Calculated properties

- cubic Yb2OsH6 (Fm-3m), temperature: 300: r2SCAN meta-GGA largest principal value of the r2SCAN BTE lattice thermal conductivity tensor at 300 K 8.97 W/m·K, average lattice thermal conductivity κ_L at 300 K without isotope scattering (Boltzmann transport equation, r2SCAN) 9.34 W/m·K, proportion of heat-carrying phonon scattering due to four-phonon interactions in an r2SCAN BTE calculation at 300 K 19.0 %, phonon MFP at 50% of cumulative κ_L at 300 K from the Boltzmann transport equation with r2SCAN 57.6 nm, aa component of the lattice thermal conductivity tensor at 300 K (BTE with r2SCAN force constants) 8.97 W/m·K, lattice thermal conductivity along the b axis at 300 K (BTE, r2SCAN) 8.97 W/m·K
- orthorhombic TeI2 (Pnnm): r2SCAN meta-GGA elastic shear modulus 6 GPa, Young's modulus E 15 GPa
- tetragonal FeCo2Si6 (I4/mmm): r2SCAN meta-GGA E_f -0.29 eV/atom
- hexagonal HoHCl2 (P6_3/mmc): a photodiode's simulation (drift-diffusion, with HSE06's gap and AMSET on r2SCAN's bands) photodiode 3 dB bandwidth 0.76 GHz, bandwidth-efficiency product 0.76 GHz, saturation photocurrent density 47.2 A/cm², quantum efficiency η at λ = 193 nm 100 %